With rev-vdW-DF2, we obtain for the reaction Ru(CH3)Cp(CO)2* + O* → Ru(CH3)Cp(CO)* + CO2* on Ru(0001) precovered with 10.1 O per nm² (1.59 nm² cell) (remark: this method missed its lab check on clean surfaces' barriers; the barrier may be too high, as the path starts above the reactants' lowest state; the barrier may be too low, as DFT didn't follow the whole path; DFT didn't follow the whole path) a ΔE‡ from the separately adsorbed reactants of 1.76 eV.
Calculations on the reaction cyclo[C(CH3)(O)CHCHCHCH]* + O* → cyclo[C(CH3)(O)CHCCHCH]* + OH* on Rh(100) with r²SCAN+rVV10//rev-vdW-DF2 (remark: the same calculation in rev-vdW-DF2 missed its lab check) yield a ΔE‡ from the separately adsorbed reactants of 1.53 eV.
With rev-vdW-DF2, we obtain for the reaction Ir(MeCp)(cod)* + O* → Ir(cyclo[CCH2CH2CHCHCH2CH2CH])(MeCp)* + OH* on Ir(111) precovered with 7.4 O per nm² (1.61 nm² cell, cod: 1,5-cyclooctadiene) (remark: this method missed its lab check on clean surfaces' barriers; includes a transfer of charge that depends on the cell, and is probably overstated) a ΔE‡ from the separately adsorbed reactants of 1.26 eV.
Calculations on the reaction Hf(N(CH3)2)(NH2)(Cp)* + H* → Hf(NH2)(Cp)* + HN(CH3)2* on Hf/N-terminated HfN(100) with rev-vdW-DF2 (remark: this method missed its lab check; the saddle is only one stage's, and another may be higher; DFT didn't follow the whole path) yield a ΔE‡ from the separately adsorbed reactants of 2.07 eV.